Calculated properties

Crystal  Space group  System  Method  Remark  Result
Ti$_2$V$_2$Si$_3$Ge  Pmm2  -3% [001] uniaxial strain  PBEsol  -  near-Fermi-level density of states (DOS, window half-width ≈ 0.2 eV) 0.640 states/eV per atom; ΔE vs. the undeformed cell 6.720 meV/atom; uniaxial tensile stress (negative in compression) -5.306 GPa
FePtPd$_2$  Fm$\bar{3}$m  at p = 4 GPa  PBEsol  -  near-Fermi-level density of states (DOS, window half-width ≈ 0.2 eV) 0.834 states/eV per atom; average Fermi velocity 3.002 10⁵ m/s; electron spin polarization in an energy window around E$_F$ -19.11 %; largest local magnetic moment (spin contribution) 3.186 μ_B
MgCu  P4mm  -  r2SCAN  doubtful  near-Fermi-level density of states (DOS, window half-width ≈ 0.2 eV) 0.312 states/eV per atom
NbO$_2$  I4$_1$/amd  +0.5% [110] uniaxial strain  PBEsol  -  near-Fermi-level density of states (DOS, window half-width ≈ 0.2 eV) 0.248 states/eV per atom; ΔE vs. the undeformed cell 0.194 meV/atom; uniaxial tensile stress (negative in compression) 1.196 GPa
AgRhPtBi  F-43m  on the lattice of LiRhPtBi  RPBE  -  near-Fermi-level density of states (DOS, window half-width ≈ 0.2 eV) 0.730 states/eV per atom; average Fermi velocity 4.211 10⁵ m/s
Pt$_3$Au  Pm$\bar{3}$m  -  revPBE  -  near-Fermi-level density of states (DOS, window half-width ≈ 0.2 eV) 1.115 states/eV per atom
LaZn  Pm$\bar{3}$m  -  PBE  -  near-Fermi-level density of states (DOS, window half-width ≈ 0.2 eV) 1.070 states/eV per atom; average Fermi velocity 4.002 10⁵ m/s
beta-brass (CuZn)  Pm-3m  -1.2% biaxial strain in the (110) plane  r2SCAN  -  near-Fermi-level density of states (DOS, window half-width ≈ 0.2 eV) 0.232 states/eV per atom; average Fermi velocity 13.50 10⁵ m/s; ΔE vs. the undeformed cell 2.552 meV/atom; mean in-plane stress (negative in compression) -3.080 GPa